DFT results

According to r²SCAN, orthorhombic Pd2RuNb in Pmma has a permittivity at 633 nm (ε1) of 2.9 and a permittivity at 633 nm (ε2) of 40.